1. Al2O3 on Al0.25Ga0.75N(0001), O atom (bonded to 3 Al at 1.76 to 2.04 Å; 2.1 Å from the defect's centre; 3.1 Å into the amorphous Al2O3 from the interface at the Ga face (0001) of Al0.25Ga0.75N) at an O vacancy (charge +2; 3.6 Å into the amorphous Al2O3 from the interface at the Ga face (0001) of Al0.25Ga0.75N) in a stack: HSE06 (remark: one small model of the interface; the glass has partly ordered; includes a wider rearrangement of the stack) IAO partial charge on O in the ground state -0.89 e
2. a-In-Ge-O (In:Ge = 5:1) containing an H_i defect, site average, E_F at the conduction-band edge, referenced to ½H2: HSE06 (remark: a learned potential made the glass; not checked against measurements; some of its traps are shallow in r2SCAN, and may ionise in a larger cell) formation energy in charge state -1 0.75 eV